Calculated properties

When an O atom (bonded to 1 In and 3 Zn; to 1 Ga and 3 Zn without the defect; 2.61 Å from the defect) at an O vacancy (charge +2; the missing O was bonded to 1 In, 2 Ga and 1 Zn; nearest metals Zn at 2.0 Å, In at 2.1 Å, Ga at 2.2 Å, Ga at 2.3 Å and In at 3.7 Å) in amorphous InGaZnO_x (In/Ga/Zn molar ratio 3/1/2) is calculated with LAK on r2SCAN geometries (remark: such values missed their lab check; a learned potential made the glass; includes a lasting rearrangement of the glass), the ¹⁷O quadrupole coupling C_Q (eQV_zz/h) is 4.52 MHz.